## AlBrI2 adsorbed on Al-terminated D023-ZrAl3(110)
detailed balance with unit sticking on rev-vdW-DF2 results
remark: this method missed its lab check on binding energies; some starts fell apart, so it may be short-lived
log10(kd/s⁻¹) for desorption at 200 °C: -9.2
log10(kd/s⁻¹) for desorption at 300 °C: -4.7
log10(kd/s⁻¹) for desorption at 400 °C: -1.5

## BF3* on Ir(100)
detailed balance with unit sticking on r2SCAN+rVV10//rev-vdW-DF2 results
remark: the same calculation in rev-vdW-DF2 missed its lab check on binding energies
log10(kd/s⁻¹) for desorption at 200 °C: 11.7
log10(kd/s⁻¹) for desorption at 300 °C: 12.1
log10(kd/s⁻¹) for desorption at 400 °C: 12.3